Calculated properties

FeCo2P3 [Pnma] by DFT (r2SCAN) -> magnetic moment per atom 0.0 Bohr magnetons per atom